With EAM (force field), we obtain for Cu3Ni2 in R-3m (+2% uniaxial strain parallel to [0001]) a strain energy per atom of 3.475 meV per atom and a uniaxial tensile stress (negative in compression) of 4.966 GPa.
Calculations on CoFe in Pmm2 (-3% biaxial strain in the (001) plane) with MEAM (force field) yield a strain energy per atom of 28.40 meV per atom and a ⟨σ_∥⟩ (tension positive) of -14.12 GPa.
With PBE+D3(BJ), we obtain for Al2Ga2Sb3P in P3m1 (+3% (0001) biaxial strain) (remark: doubtful: it includes the strain energy of another functional's geometry) a strain energy per atom of 12.95 meV per atom.
Calculations on ZrLa4Si2O12 in R-3 (-0.8% (0001) biaxial strain) with SevenNet-l3i5+D3(BJ) (machine-learned potential) yield a strain energy per atom of 1.430 meV per atom and a ⟨σ_∥⟩ (tension positive) of -2.443 GPa.
Calculations on zinc-blende aluminium nitride (-0.8% (110) biaxial strain) with PBE+D3 yield a strain energy per atom of 1.923 meV per atom and a ⟨σ_∥⟩ (tension positive) of -3.707 GPa.
Calculations on NaH4N3C3O4 in P-1 (+1% uniaxial strain parallel to [001]) with PBE+D3(BJ) yield a strain energy per atom of 0.191 meV per atom and a uniaxial tensile stress (negative in compression) of 0.821 GPa.
With PBE, we obtain for Li2ClF in P4/mmm (-1.5% uniaxial strain parallel to [100]) a strain energy per atom of 0.890 meV per atom and a uniaxial tensile stress (negative in compression) of -1.175 GPa.
Calculations on Ti2HfBa3O9 in Pmm2 (+1.6% uniaxial strain parallel to [010]) with SevenNet-0 (machine-learned potential) yield a strain energy per atom of 2.262 meV per atom and a uniaxial tensile stress (negative in compression) of 3.201 GPa.